{"compound": "adsorbed CH2CHCHCH2 on Al-terminated θ-CuAl2(001)", "method": "r2SCAN+rVV10//rev-vdW-DF2", "remark": "the same calculation in rev-vdW-DF2 missed its lab check", "adsorption energy (negative if bound) [eV]": -1.95, "formation energy (against CH4(g) and H2(g)) [eV]": 3.39}